Calculated properties

Crystal & Symmetry & Case & Method & Remark & Result \\
\hline
unsupported 6-cation-layer (100) slab cleaved from ferroelectric o-Hf$_{0.5}$Zr$_{0.5}$O$_2$ (Pca21) & - & polar along c, Hf and Zr ordered in alternate layers, after adsorption of 2 HF on each face of the 26 Å² cell & r2SCAN on r2SCAN+rVV10 geometries & not checked against measurements; the bare film is only metastable & total-energy change on adsorption per HF added to the pristine slab (negative if stabilizing) -2.012 eV \\
In at an Al site of the [001] Σ5 (310) symmetric tilt grain boundary in θ-CuAl$_2$ & - & solute coverage of one atom per 0.91 nm² & DFT (PBEsol) & not checked against measurements & solute segregation energy to the energetically preferred site from a substitutional site in bulk CuAl$_2$ (negative if bound) -0.32 eV \\
complex of one oxygen vacancy and 2 hydrogen atoms near the interface between HfO$_2$/SiO$_2$ and Si$_{0.75}$Ge$_{0.25}$(001) strained to the Si lattice & - & 2.8 Å deep in amorphous SiO$_2$, taking interface 1, its contact with the top (001) face of Si$_{0.75}$Ge$_{0.25}$, as the origin & HISS & one site in one model; not checked against measurements & ΔE$_{rxn}$ for passivation at E$_F$ = (E$_C$ + E$_V$)/2 of Si$_{0.75}$Ge$_{0.25}$ (molecular H$_2$ reservoir, negative = exothermic) -2.56 eV \\
IrAl & Pm-3m, cubic & Ni substituting for Ir at the (110) antiphase boundary, 1/2[1-11] shift, after a sideways translation away from the ideal geometry & DFT (r2SCAN) & - & m_Ni away from the fault (bulk-like site) 0.53 Bohr magnetons \\
reactant complex of the gas-phase abstraction Sc(Me-amd)3 + CH3 → Sc(CH3NC(CH3)NCH2)(Me-amd)2 + CH4 & - & doublet; Me-amd: N,N'-dimethylacetamidinate & r2SCAN-D4//ωB97X-D3(BJ) & not checked against measurements & ΔH(298 K) relative to separated reactants -8.2 kJ mol⁻¹ \\
the reaction CH3OH* → CH3O* + H* on Si-terminated HfSi(210) (axes b < c < a) & - & - & r2SCAN+rVV10//rev-vdW-DF2 & not checked against measurements & reaction energy relative to isolated adsorbed species, without coadsorbate interactions -0.55 eV \\
monoclinic Hf$_{0.5}$Zr$_{0.5}$O$_2$, space group P21/c, with Y on 6.25% and W on 3.12% of cation sites & - & fully relaxed, single Zr$_{15}$Hf$_{14}$Y$_2$WO$_{64}$ SQS & DFT (r2SCAN) & not checked against measurements & E − E_Pca2_1 -46.7 meV per formula unit \\
wurtzite-phase Al$_{0.67}$Sc$_{0.33}$N(0001) layer between two tungsten (110) contacts held at the same potential & - & 8 cation planes thick, ordered alloy with zigzag chains of the rarer cation, bcc W strained to fit the film, abrupt single-domain model, with 1 N added for each outermost cation at its top interface, polarized toward the top interface & r2SCAN+rVV10 & not checked against measurements; includes any change in the interface's reconstruction & ΔE vs. the stoichiometric interface (ref. N$_2$, 0 K, uncorrected) -1.95 eV per N added \\
cubic diamond (C) & - & nearest-neighbor Mg$_\text{C}$–As$_\text{C}$ pair, q = 0, S = 1/2, approximately C_3v symmetry & DD-PBE0 on HSE06 geometries & - & spin population summed over all As atoms 0.24 electrons; spin population summed over all C atoms 0.71 electrons; spin population summed over all Mg atoms 0.04 electrons \\
NiAl & Pm-3m, cubic & Cl$_\text{Ni}$, CsCl-type structure, 108-site supercell & DFT (r2SCAN) & - & Cl Bader charge -1.18 e; shortest chlorine-aluminum distance 2.59 angstrom; off-center displacement of Cl 0.00 angstrom; nearest-neighbour coordination of chlorine 8; relaxation volume 10.5 Å^3; isotropic part of the elastic dipole tensor 11.6 eV \\
Ge(111), with one H on each top Ge atom & - & etch step (*Ge)SiH3 → *GeH + SiH2(g) (SiH2 leaving), 1.25 nm² cell & HSE06-D3(BJ)//r2SCAN+rVV10 with a CCSD(T) cluster correction & r2SCAN+rVV10 missed its lab check on barriers; a lower path may exist; no saddle was found & E$_a$ 2.96 eV \\
interstitial Fe near the interface of SiO2 on Si(001) (model 2) & - & 1.5 Å into the Si from interface 1, bonded to 4 O at charge +2, bonded to 6 Si at charge -2 & TASK & one site in one model; includes a wider rearrangement of the stack; the defect moves or rebonds away from this site; a charge may be bound only by the small cell & +1/0 trap level above the silicon valence band edge 0.04 eV \\
gas-phase dissociative electron attachment e⁻ + Co(acac)(CO) → Co(CO) + acac⁻ & - & acac: acetylacetonato & r2SCAN-D4//ωB97X-D3(BJ) & not checked against measurements & thermochemical onset at 0 K 1.89 eV \\
wurtzite AlN & P63mc & Ge on Al's site next to Ti on Al's site, charge +1, spin 1/2, about Cs symmetry, nucleus: Ti with 4 N at 1.95 to 2.11 Å, part of the defect and with the most spin & r2SCAN on HSE06 geometries & - & Voronoi atomic spin population ρ 0.840 electrons \\
α-quartz SiO2(10-10) with 7.6 vicinal silanols per nm², after adsorbing 3.1 HF per nm² & - & removal of one surface atom as H2O(g), 1.31 nm² cell & r2SCAN+rVV10 & not checked against measurements; an upper bound & ΔE$_{rem}$ (minimum over sites found, any ligands supplied by the surface) 0.64 eV \\
Ir(C$_2$H$_4$)$_2$(acac) adsorbed on the (211) facet of iridium precovered with 6.6 CH$_3$ per square nanometre & - & 1.82 nm² cell, acac: acetylacetonate & RPBE//rev-vdW-DF2 & the same calculation in rev-vdW-DF2 missed its lab check on clean surfaces & binding energy to the surface (negative if bound) 0.41 eV \\
SiHI$_2$ on tetragonal WSi$_2$(112), Si-terminated, precovered with CO (9.6 nm⁻²) & - & slab area 1.24 × 10⁻¹⁴ cm² per cell & rev-vdW-DF2 & the surface itself rearranges; the layer rearranges into a lower form than its reference; an adsorbed state may be short-lived; the layer has a lower arrangement that the search missed; the search may have missed a lower arrangement of the layer; may include a further rebuilding of the surface; the layer is metastable & Bader charge on the adsorbate (net) 0.13 e; work-function difference between the surface with and without the adsorbate -0.25 eV; highest harmonic wavenumber of the adsorbate 2173 1/cm \\
2×1-reconstructed Si(100) slab with both atoms of every dimer singly Cl-terminated & - & C atom (in C13H17HfO; bonded to 3 H and C; one of 2 alike) of reacted Hf(MeCp)2Me(OMe) (split into C13H17ClHfO (with Cl from the slab, with no bond to the surface) and CH3 (on Si)), adsorption density 0.42 nm⁻² & r2SCAN+rVV10 & other products may be lower & C–H bond length 1.09 angstrom; C–C bond length 1.49 angstrom; z coordinate relative to the highest non-hydrogen atom of the slab without adsorbate 4.7 angstrom \\
amorphous Ga-Zn mixed oxide with a molar Ga-to-Zn ratio of 5:1 & - & O atom (of a hydroxyl; neighbours Ga at 1.87 Å (which has 4 O), Ga at 2.19 Å (5 O); H at 0.972 Å; 0.97 Å from the defect) at interstitial H (charge +1; as a hydroxyl; nearest metals Ga at 2.3 Å, Ga at 2.8 Å, Ga at 2.9 Å, Zn at 2.9 Å and Ga at 3.1 Å), broadened by 1 eV, energy scale aligned to the experimental peak of ZnO & LAK with a full core hole on r2SCAN geometries & not checked against measurements; a learned potential made the glass & O K-edge XAS peak cross-section (1st of 2 peaks) 1.43 Mb; absolute height of the 2nd of 2 peaks in the oxygen K-edge absorption spectrum 0.88 Mb \\
In$_2$O$_3$ in the amorphous state & - & O atom (bonded to 4 In; 3.66 Å from the defect) at two interstitial H from a split H2 (charge 0; as one H on metal and a hydroxyl; the metals nearest to either H are In at 1.7 Å, In at 2.7 Å, In at 2.8 Å, In at 2.9 Å and In at 3.2 Å) & HSE06 on r2SCAN geometries & such values missed their lab check; a learned potential made the glass; includes a lasting rearrangement of the glass & ¹⁷O quadrupolar coupling constant C_Q 2.44 MHz \\
reaction CH3* → CH2* + H* on Si-terminated C54-TiSi2(111) precovered with 10.3 CH3 per nm² & - & slab area 1.36 × 10⁻¹⁴ cm² per cell & harmonic transition-state theory on rev-vdW-DF2 & this method missed its lab check on clean surfaces' barriers; the surface itself rearranges; the layer rearranges into a lower form than its reference; the layer has a lower arrangement that the search missed; counts from the reactant's rearranged layer; may include a further rebuilding of the surface & log10 of the forward rate constant in s⁻¹ at 200 °C 4.5; log10 of the forward rate constant in s⁻¹ at 300 °C 6.0; log10 of the forward rate constant in s⁻¹ at 400 °C 7.1 \\
zinc-blende BP & F-43m, cubic & Mn$_\text{B}$ & hybrid DFT (HSE06) & this method missed its lab check & highest stable charge state 1 e; minimum stable charge state -1 e \\
monoclinic HfO$_2$ & - & nearest-neighbor Nb$_\text{Hf}$–F$_\text{O}$ pair, charge 0, spin 1, on the O site with 3 Hf at a mean 2.08 Å, about C1 symmetry, nucleus: Hf with 7 O at 2.05 to 2.26 Å, 3.35 Å from the atom with the most spin & PBEsol on HSE06 geometries & hardly checked against measurements for such a metal; the isotropic part lacks core polarization & A$_{iso}$(¹⁷⁷Hf) 9.77 MHz; ¹⁷⁷Hf anisotropic hyperfine parameter b (A∥ = a + 2b) -0.18 MHz \\
ZrSiO4 & I41/amd & vacancy of Zr next to interstitial H, charge -1, atom: O with 1 O at 1.49 Å, 1 Si at 1.71 Å and 1 Zr at 2.39 Å, 2.3 Å from the defect & r2SCAN ΔSCF & such values missed their lab check; less sure, as charge may have moved towards the hole & binding-energy shift of the O 1s photoemission peak from its position in the defect-free material 2.11 eV; ΔE$_B$(O 1s) due to final-state effects (vs. the pristine host) -0.17 eV \\
Al$_7$BN$_8$ & Cm, monoclinic & Gd$_\text{Al}$, atomically ordered alloy, substitution at the 4b Wyckoff site, 4 neighbouring N atoms, average site–N distance 1.90 Å & DFT (r2SCAN) & - & number of unpaired electrons outside 4f shells in charge state +2 0.0; number of unpaired electrons outside 4f shells in charge state 0 0.0; number of unpaired electrons outside 4f shells in charge state -1 1; number of unpaired electrons outside 4f shells in charge state -2 0.0 \\
reaction Ru(acac)2(CO)2(g) + Al(C2H5)3(g) → RuAl(s) + 3/2 CHCCCH(g) + 3 C2H4(g) + 6 CO(g) + 7 H2(g) & - & acac: acetylacetonate & optB88-vdW//rev-vdW-DF2 & this method missed its lab check, putting depositions too far uphill & reaction energy from total electronic energies 16.52 eV; reaction free energy at 200 °C with each gas at 1 bar 3.92 eV; reaction free energy at 300 °C with each gas at 1 bar 1.74 eV; reaction free energy at 400 °C with each gas at 1 bar -0.45 eV \\
amorphous In-Ga mixed oxide with a molar In-to-Ga ratio of 3:1 & - & O atom (bonded to 2 In and 1 Ga; 3.65 Å from the defect) at an O vacancy (charge 0; the missing O was bonded to 4 In; nearest metals In at 1.7 Å, In at 2.2 Å, In at 2.4 Å, In at 2.8 Å and In at 3.3 Å) & HSE06 on r2SCAN geometries & such values missed their lab check; a learned potential made the glass; it may ionize in a larger cell & ¹⁷O quadrupolar coupling constant C_Q 5.64 MHz \\
reaction MoO2(acac)2* + O* → MoO2(CH3C(O)CC(CH3)O)(acac)* + OH* on Mo(110) precovered with 9.1 O per nm² & - & 1.75 nm² cell, acac: acetylacetonate & rev-vdW-DF2 & this method missed its lab check on clean surfaces' barriers & activation barrier with respect to the separately adsorbed reactants 1.57 eV \\
amorphous In-Ga-Zn oxide (In:Ga:Zn = 1:4:1) & - & O atom (bonded to 1 In, 1 Ga and 1 Zn at 1.83 to 2.15 Å), defect-free, quenched sample 8 & LAK on r2SCAN geometries & such values missed their lab check; a learned potential made the glass & ¹⁷O quadrupolar coupling constant C_Q 4.62 MHz \\
P in place of Co at the CoSi(001) (B20) / TiN(111) (N-terminated) coincidence interface & - & most energetically favourable site, 1 impurity atom per 1.15 nm², cell matching 6:15, misorientation 0°, strain on TiN 1.5%/-2.4% & DFT (r2SCAN) & an idealized interface, with no sites tried inside the TiN; r2SCAN probably overstates its magnetism; may not be fully relaxed; the host has moments that may be an artifact; the interface was relaxed in a higher electronic state & distance between the phosphorus solute and its closest nitrogen neighbor 1.66 angstrom; distance between the phosphorus solute and its closest cobalt neighbor 2.18 angstrom; net Bader charge of the P solute 0.35 e; Voronoi polyhedral volume of the P solute atom 11.4 Å^3 \\
ordered Mg$_{0.5}$Zn$_{0.5}$O & Pmc2$_1$, orthorhombic & Cu$_\text{i}$, ordered phase of the alloy & DD-RSH-CAM & a lower state may be missing; less sure for a partly filled d or f shell; the host's gap may be too wide; this method missed its lab check & transition level ε(2+/+) measured from the VBM 3.32 eV; transition level ε(2+/+) measured down from the CBM 2.42 eV \\
N-terminated ε-TaN(10-11) with H in place of one N atom in the top plane & - & vacancy formation included, H at the side of the vacancy & r2SCAN+rVV10 on rescaled rev-vdW-DF2 geometries & the same calculation in rev-vdW-DF2 missed its lab check on pure metals & substitution energy (H taken from gaseous ½ H2, N returned to gaseous NH3 minus 3/2 H2) 1.50 eV; impurity segregation energy, E(this site) − E(same site type 4.8 Å deep) -1.60 eV \\